DFT results

According to SG4, Mg₂ScCu₃ (space group P4/mmm, no. 123) has a compression modulus of 80 GPa.

At the PBEsol level, PdAu2In4 (space group R-3m) shows a compression modulus of 86 GPa.

According to PET-OMat-S (machine-learned potential), Sr₂Pt₃Sn (space group R-3m, no. 166) has a compression modulus of 95 GPa.

At the HSE06 level, BaLaZn₂Si₂ (space group P-3m1, no. 164) shows a compression modulus of 60 GPa.